monoclinic As₃Ga₅P₂ (010) surface in Cm, no. 8, 5.9 Å film by MACE-MPA-0 (machine-learned potential) => surface energy 0.63 J/m2
tetragonal NiRu (101) surface in P4/mmm, no. 123, 8.5 Å film by GGA-PBE => mean distance to the nearest neighbour 2.499 Å, distance between the film's outermost nuclei 6.370 Å, shortest distance between two atoms 2.433 Å
orthorhombic Mg₅O₆Zn in Amm2, no. 38, neutral Zn vacancy (V(Zn)), 48-atom cell, from the pure elements by optB86b-vdW (remark: doubtful: it includes the strain energy of another functional's geometry) => formation energy 4.88 eV
rhombohedral Au₅Sn in R32, no. 155, In substitutional on Sn (In(Sn)), 1 in 4 by GGA-PBE (remark: doubtful: it includes the strain energy of another functional's geometry) => substitution energy -0.15 eV
Sn5SeTe4 in R-3m, (11-20) surface, 8.8 Å film by GGA-PBEsol => surface energy 0.33 J/m2
orthorhombic MoSe₄W in Pmma, no. 51, sheet, 3 layers by PBE+D3(BJ) => electron affinity 3.97 eV
C15 CaPd2 in Fd-3m, Ni substituting for Pd, 1 in 16 by GGA-PBE => lattice constant a 7.711 Å, mean distance from the doped site to its 6 nearest neighbours 2.636 Å, change in volume per atom -1.176 %
hexagonal HfN₂Zr in P6̄m2, no. 187 by GGA-PBEsol => bulk modulus 275 GPa